Computed values

[sX-LDA] Pb2SrTe3 (11-20) surface (space group P-3m1), film thickness 9.2 Å (remark: doubtful: it includes the strain energy of another functional's geometry): surface energy = 0.46 J/m2
[HSE06] HgCaSrAs2 (100) surface (space group Cmc2_1), film thickness 8.7 Å: surface energy = 0.85 J/m2
[PET-MAD-S 1.6 (machine-learned potential)] V6Ta7 (10-11) surface (space group R-3m), film thickness 12.9 Å: surface energy = 2.84 J/m2
[TPSS] Ca2SrO3 (10-10) surface (space group P-3m1), film thickness 6.0 Å (remark: doubtful: it includes the strain energy of another functional's geometry): surface energy = 1.79 J/m2
[HSEsol] AlAgS2 (11-20) surface (space group R-3m), film thickness 12.3 Å (remark: doubtful: it includes the strain energy of another functional's geometry): surface energy = 0.55 J/m2
[PET-OMat-S (machine-learned potential)] AuPdPt2Mg4 (10-10) surface (space group R-3m), film thickness 3.9 Å: surface energy = 1.19 J/m2
[WC] PdY2Ge (010) surface (space group Amm2), film thickness 5.8 Å (remark: doubtful: it includes the strain energy of another functional's geometry): surface energy = 1.61 J/m2
[EAM (force field)] ZrAg5 (space group C2/m), (100) surface, 13.1 Å film: surface energy = 1.09 J/m2
[PBEsol] MgScPtAu (space group F-43m), (110) surface, 6.9 Å film: surface energy = 1.24 J/m2
[PET-OMat-S (machine-learned potential)] TaHfC2 (100) surface (space group P4/nmm), film thickness 8.0 Å: surface energy = 3.09 J/m2
[PBEsol] Pd2Ga2Al (space group P-3m1), (10-10) surface, 11.0 Å film: surface energy = 1.66 J/m2
[PBEsol] SrCa4Mg (space group P4/mmm), (110) surface, 8.5 Å film: surface energy = 0.51 J/m2
[HSE06] KTlS (space group P21/m), (100) surface, 16.7 Å film: surface energy = 0.15 J/m2
[optPBE-vdW] AgScSe2 (001) surface (space group P2_12_12_1), film thickness 13.1 Å: surface energy = 0.51 J/m2
[MACE-MPA-0 (machine-learned potential)] SnInZn (110) surface (space group F-43m), film thickness 13.9 Å: surface energy = 0.37 J/m2
[r2SCAN+rVV10] RhNb8 (110) surface (space group I4/mmm), film thickness 6.8 Å: surface energy = 2.87 J/m2